First-principles data

r²SCAN predicts that a (100) slab of PbFCl-type BaFI (t_film = 6.9 Å) (remark: doubtful: it includes the strain energy of another functional's geometry) has a γ_surf of 0.4 J/m². r²SCAN gives a (101) slab of InRh2Ta2 (#139) (t_film = 9.3 Å) a γ_surf of 2.3 J/m². LAK gives a (110) slab of zinc-blende beryllium polonide (t_film = 12.3 Å) (remark: doubtful: it includes the strain energy of another functional's geometry) a γ_surf of 0.3 J/m². GGA-PBEsol gives a (110) slab of ZnCa4Sr3 (#123) (t_film = 5.5 Å) a γ_surf of 0.5 J/m². BEEF-vdW gives a (001) slab of Hf2N (dihafnium nitride) (#58) (t_film = 4.8 Å) (remark: doubtful: it includes the strain energy of another functional's geometry) a γ_surf of 2.4 J/m². GGA-PBEsol predicts that a (100) slab of V7Si (#139) (t_film = 10.5 Å) has a γ_surf of 2.7 J/m². r²SCAN predicts that a (110) slab of Sn (elemental tin) (#205) (t_film = 8.5 Å) (remark: doubtful: the cells may differ in a second way, such as a distortion that only some of them made, so their differences needn't come from the stated change) has a γ_surf of 0.4 J/m². In the lab, Sn (I41/amd) shows a mean surface energy of 0.68 J/m² (polycrystal). GGA-PBEsol gives a (10-10) slab of Pt2ScLaGe2 (#164) (t_film = 15.1 Å) a γ_surf of 1.8 J/m².